Computed values

* PdNiO2 (R-3m), (0001) biaxial strain, ε = +1%: PBEsol (remark: without LO-TO splitting) highest zone-center phonon 624 cm⁻¹
* CsNaCdO2 (C2/m): B3LYP (remark: without LO-TO splitting) highest zone-center phonon 445 cm⁻¹
* LaPdPb2Si (I4mm): PET-MAD-S 1.6 (machine-learned potential) (remark: without LO-TO splitting) highest zone-center phonon 348 cm⁻¹
* Ag2ZnPbSe4 (I-4), on the lattice of Ag2ZnPbS4: r²SCAN (remark: without LO-TO splitting) highest zone-center phonon 259 cm⁻¹
* CH2N4 (P1): vdW-DF3-opt1 (remark: without LO-TO splitting) highest zone-center phonon 3209 cm⁻¹
* PtPdNi4 (F-43m): r²SCAN (remark: without LO-TO splitting) highest zone-center phonon 378 cm⁻¹
* silver zinc iodide (I-4): GFN1-xTB (tight binding) (remark: without LO-TO splitting) highest zone-center phonon 160 cm⁻¹
* AgRuGa (Pmmm): SOGGA (remark: without LO-TO splitting) highest zone-center phonon 320 cm⁻¹
* Ge5Si3C2 (R3m): PBEsol (remark: without LO-TO splitting) highest zone-center phonon 630 cm⁻¹
* MnIrPtAu (Pmmm), lattice parameters set to TiIrPtAu values: r²SCAN (remark: without LO-TO splitting) highest zone-center phonon 197 cm⁻¹
* AgLi2PS4 (I-42m), [100]–[001] shear strain: +4.5%: r²SCAN (remark: without LO-TO splitting) highest zone-center phonon 528 cm⁻¹
* cubic CdO2 (Pa-3): PET-MAD-S 1.6 (machine-learned potential) (remark: without LO-TO splitting) highest zone-center phonon 903 cm⁻¹